Calculated properties

Crystal & Space group & System & Theory & Remark & Result \\
\hline
Ag2Au2SnSb & P4mm, no. 99 & - & HSE06 & - & average volume per atom 20.6 A^3/atom \\
CaB2GeO6 & R-3, no. 148 & - & PET-OMat-S (machine-learned potential) & - & average volume per atom 10.4 A^3/atom \\
KNaAg2C4N4 & P2/m, no. 10 & at 6 gigapascals & PBE0 & without LO-TO splitting & maximum zone-center phonon frequency (no LO-TO splitting) 2271 cm^-1 \\
Rb2TeBr4 & I4/mmm, no. 139 & - & LDA & - & C33 19.97 GPa; C44 8.13 GPa; ν_VRH 0.257; aggregate compressional wave velocity V_P 2.488 km s⁻¹; transverse sound velocity v_t of the polycrystalline aggregate 1.423 km s⁻¹; elastic-constant Debye temperature T_D 143.3 K \\
BeCdSn2As4 & I-4, no. 82 & - & HSE06 & - & calculated E_g^dir 0.797 eV; hole effective mass m_h* harmonically averaged over directions 0.125 m0 \\
BaMg4Ga2Pb & P4/mmm, no. 123 & - & PBEsol & - & C33 69.46 GPa; C44 32.00 GPa; ν_VRH 0.225; aggregate compressional wave velocity V_P 4.019 km s⁻¹; transverse sound velocity v_t of the polycrystalline aggregate 2.394 km s⁻¹; elastic-constant Debye temperature T_D 267.6 K \\
PbGe5 & P3m1, no. 156 & - & OFR2 & doubtful: it includes the strain energy of another functional's geometry & formation enthalpy 0.14 eV atom⁻¹ \\
Hf2Ge & I4/mcm & -3% biaxial strain in the (001) plane & r²SCAN & - & lowest zone-centre optic mode frequency (negative when imaginary) 95.74 cm^-1 \\
Sn4ZnSe5 & I4, no. 79 & - & r²SCAN & doubtful & hole effective mass m_h* harmonically averaged over directions 0.318 m0 \\
AgZn2GaSe4 & I-42m & +2.4% uniaxial strain along [110] & r²SCAN+D4 & - & average volume per atom 23.6 A^3/atom \\
Ta2NbRu6Pt3 & C2/m, no. 12 & - & r²SCAN+SOC & - & formation enthalpy -0.48 eV atom⁻¹ \\
AuCuIn2O4 & P-6m2, no. 187 & at 4 gigapascals & HSE06 & without LO-TO splitting & maximum zone-center phonon frequency (no LO-TO splitting) 736 cm^-1 \\
Ba2YAgO4 & P4/mmm, no. 123 & - & mBJ & - & CBM effective mass 1.29 m0 \\
SnHf2SiO8 & Immm, no. 71 & - & PBEsol & - & isotropically averaged refractive index n(λ → ∞) 2.115 \\
AlAs & P42/mnm & -3.6% uniaxial strain along [110], other dimensions held & optPBE-vdW & - & E_strain 9.478 meV atom⁻¹; axial stress under uniaxial loading (tensile positive) -3.365 GPa \\
CaEuPdPtGe6 & Amm2, no. 38 & - & PBEsol & - & density of states N(E) averaged over approximately E_F ± 0.4 eV 0.743 states/eV per atom; spin polarization near E_F 56.79 %; G_H 28.91 GPa; Young's modulus (Voigt–Reuss–Hill average) 78.41 GPa; largest normal-mode wavenumber at the simulation cell's Brillouin-zone center 254.1 cm^-1; largest local spin magnetic moment μ_spin 6.756 Bohr magnetons \\